First-principles data

InSbS₃ (Pnma), point defect Vac(Sb)⁰, Sb-rich chemical potentials; r²SCAN+rVV10; formation energy 3.14 eV
Tm₂Ni₁₂P₇ (P-6), point defect Vac(Ni)⁰, nickel-rich environment, crystallographic site 3k at (x, y, z) = (0.54, 0.12, 0.5); r2SCAN; formation energy 0.60 eV
stannite-type copper zinc germanium sulfide, point defect Vac(Zn)⁰, Zn-rich chemical potentials; r2SCAN; formation energy 2.01 eV
HgBeTe2 (I-42d), neutral Hg vacancy, Hg-rich; r²SCAN+rVV10; formation energy 1.61 eV
magnesium boron nitride (P4/mmm), point defect Vac(N)⁰, Wyckoff position 1c at (0.5, 0.5, 0), N-rich limit; r2SCAN; formation energy 2.87 eV
bismuth triborate (Pca2₁), point defect Vac(Bi)⁰, Bi-rich chemical potentials; r2SCAN; formation energy 7.49 eV
Al₇C₃N₃ (P6₃mc), point defect Vac(C)⁰, lattice site 2a (0 0 0.06), μ_C at the C-rich limit; r2SCAN; formation energy 0.86 eV
neodymium gallate (Pnma), point defect Vac(Ga)⁰, Ga-rich chemical potentials; r2SCAN; formation energy 9.33 eV
VO₃ (C2/m), point defect Va(O)⁰, under O-rich conditions, 4i site with fractional coordinates 0.45, 0, 0.47; r²SCAN+rVV10; formation energy 1.87 eV
Pd₃In₇ (Im-3m), point defect Vac(Pd)⁰, Pd-rich chemical potentials; r2SCAN; formation energy 1.86 eV
Ba₃Ge₄ (Cmmm), point defect Vac(Ba)⁰, 4j site at (0, 0.34, 0.5), Ba-rich conditions; r2SCAN; formation energy 2.50 eV
Nb₄V₂Si₅ (Ibam), point defect Va(Nb)⁰, 8j site at (0.25, 0.44, 0), Nb-rich conditions; r2SCAN; formation energy 2.57 eV